Simulation summary

Compound	Symmetry	System	Functional	Remark	Result
TaC	#225	nitrogen interstitial (N_i), energetically favored site, nitrogen surrounded by 1 C, supplied by NH3 decomposition giving off H2	PBEsol on rescaled r2SCAN geometries	not checked against measurements	solution energy E_sol excluding zero-point energy 5.12 eV; solution energy including r2SCAN zero-point energy 4.75 eV
organosilicate glass (SiCOH) with CH3/Si = 1/3 (Si30C10O55H30 model)	-	one N2 molecule, lowest-energy site in one cell, centered 2.64 Å from the nearest atom of the pristine glass, shortest contact N–H 2.83 Å	r2SCAN on r2SCAN+rVV10 geometries	not checked against measurements; the glass is a bond-switching model	incorporation energy relative to the isolated gas species (negative if bound) -0.04 eV
extra Cu atom in amorphous phosphosilicate with eight Si per P	-	net charge 0, mean of per-cell minimum-energy sites	r2SCAN+rVV10 on r2SCAN geometries	not checked against measurements; the glass is a bond-switching model	E_sol vs. bulk Cu 2.86 eV; solution energy (atomic Cu reference) -1.28 eV
TaSi2	#180	platinum dopant on a silicon site (Pt_Si)	RPBE on r2SCAN geometries	not checked against measurements	Pt impurity formation energy, referenced to bulk Pt and bulk Si 0.33 eV
MoSi2	#139	ruthenium dopant on a silicon site (Ru_Si)	RPBE on r2SCAN geometries	not checked against measurements; may not be converged with the cell's size	Ru impurity formation energy, referenced to bulk Ru and bulk Si 3.22 eV
Cu atom dissolved interstitially in amorphous ZnSnO3	-	charge state q = -1, electron chemical potential at midgap, average over the cells' most stable sites	r2SCAN+rVV10 on r2SCAN geometries	not checked against measurements; a learned potential made the glass; charge or spin leaves the guest in some cells	E_sol vs. bulk Cu 0.85 eV; solution energy (atomic Cu reference) -3.29 eV
TiAl3	#139	molybdenum dopant on an aluminum site (Mo_Al), most stable of the symmetry-inequivalent sites, chemical-potential limits from the pure elements or the onset of spontaneous vacancies, other compounds neglected	PBEsol on r2SCAN geometries	not checked against measurements	E_sol(Mo), Ti-rich, μ_Mo = E_bulk(Mo) 0.44 eV; E_sol(Mo), Al-rich, μ_Mo = E_bulk(Mo) 0.98 eV
WSi2	I4/mmm	Mo on W's site	DFT-r2SCAN	not checked against measurements; may not be converged with the cell's size	Mo impurity formation energy, referenced to bulk Mo and bulk W -0.49 eV